Calculated properties

HSE06+D3 run on Zn3Ga8O3N8HF (Cmc2_1) finished: calculated band gap = 2.48 eV
r2SCAN run on SrBeBiH (R-3m) finished: volume = 20.9 Å³/atom
r2SCAN+rVV10 run on LiBiIn4Al4F30 (P-1) finished: volume = 12.1 Å³/atom
r2SCAN run on K7BaW8O24 (Pm-3m) finished: shear modulus = 131 GPa, Young's modulus = 329 GPa
r2SCAN run on Ta2Si3As (P3_112) finished: formation energy = -0.33 eV/atom
r2SCAN run on Ce2Mo3O12 (C2/c) (remark: the magnetic order is undecided) finished: net magnetic moment = 0.12 μB/atom
r2SCAN run on Mn3Si5 (P-4n2) finished: density = 5.34 g/cm³, energy above competing phases = 54 meV/atom, cohesive energy = 4.34 eV/atom, states at Fermi level = 0.38 per eV per atom
r2SCAN run on Ni3Ga2Al (P6/mmm) finished: density = 6.87 g/cm³, energy above competing phases = 65 meV/atom, cohesive energy = 4.30 eV/atom, states at Fermi level = 0.36 per eV per atom
HSE06 run on Sn2Nb2O7 (C2/m) finished: calculated least direct gap = 2.74 eV, calculated band gap with spin-orbit coupling = 2.52 eV; vs observed: Sn2Nb2O7 (pyrochlore, Fd-3m): band gap 2.4 eV
PET-MAD, on structures that it relaxed and DFT didn't run on Cu2Au9Be(001) slab (Cmcm) (remark: on the first side of (001), nearest to Au) finished: barrier to splitting gaseous H2O by a learned potential, which relaxed the structures = 0.98 eV, barrier to splitting adsorbed H2O by a learned potential, which relaxed the structures = 1.25 eV, transition-state energy for splitting H2O by a learned potential, which relaxed the structures = 0.98 eV, energy of H2O's fragments side by side by a learned potential, which relaxed the structures = 0.56 eV
r2SCANh run on Sr16Ca7NiTiW7O48 (P1) finished: volume = 13.6 Å³/atom
r2SCAN run on LiSbO2 (C2/c) finished: volume = 15.9 Å³/atom